DFT results

| compound | case | functional | remark | result |
|---|---|---|---|---|
| aminated (001)-oriented monoclinic HfO2 with surface densities of 3.8 nm⁻² for bridging NH2 and 3.8 nm⁻² for bridging OH | O atom (in C7H5CoO2; bonded to C, and to 2 Hf of the surface) of reacted CoCp(CO)2 (turned into C7H7CoNO2 (with NH2 from the slab, on Hf)), adsorption density 0.95 nm⁻² | r2SCAN ΔSCF on r2SCAN+rVV10 geometries | its lab check passed, but had no case like this; the surface is metastable, as it has a lower form; other products may be lower; less sure, as electrons probably drifted into a level that the hole pulls down | O 1s core-level binding energy (CLBE, from the surface's pre-adsorption vacuum level, aligned to one measured peak) 536.34 eV; EB(O 1s) − EB(substrate O 1s) 1.63 eV; final-state relaxation term in BE(O 1s) − BE(substrate O 1s) 0.56 eV |
| a 5-layer stack of InSe in AbbA CaaC BccB CaaC AbbA stacking | sites lettered from the bottom, anions in capitals | HSE06 on r2SCAN+rVV10 geometries | not checked against measurements | computed electronic band gap 1.43 eV |